| compound | symmetry | method | ΔEf [eV/atom] |
|---|---|---|---|
| Na3LaI6 | R3 | r2SCAN | -1.58 |
| cubic ordered Na₀.₅Li₀.₅BaF₃ | Fm3̄m, cubic | r²SCAN+rVV10 | -3.75 |
| BaLaMn2O6 | Fm-3m | r²SCAN+U | -2.74 |
| Pb2Fe(CN)6 | P-3 | r²SCAN+rVV10 | 0.17 |
| RbEuAs2O7 | R3m | r2SCAN | -1.96 |
| triclinic (H₂SO₄)₂(N₃S₄)(HSO₄) | P1, triclinic | r²SCAN+D4 | -0.79 |
| Ca2CrOsO6 | R-3 | r2SCAN | -2.42 |
| tetragonal WFe₄Al₃ | I4/mmm, tetragonal | r2SCAN | -0.14 |